Q: What does r2SCAN meta-GGA give for PtAlIn (space group P4/nmm) (+2.25% uniaxial strain along [100], other dimensions held)?
A: The density of states within about 0.2 eV of the Fermi level is 0.377 states/eV per atom, the energy relative to the unstrained cell is 5.407 meV/atom and the uniaxial stress, positive in tension is 3.784 GPa.

Task: estimate the r2SCAN+rVV10 result for La2RhPt3Si4 (space group P-4m2).
Answer: calculated band gap 0.00 eV

Q: What does GGA-PBEsol give for MnFe2Pt2Ni5 (space group P4mm) (-1.2% axial strain in the [001] direction)?
A: The net moment is 1.21 μB/atom.

Q: What does GGA-PBEsol give for K2ZrPoO6 (space group Fm-3m)?
A: The volume is 13.9 Å³/atom.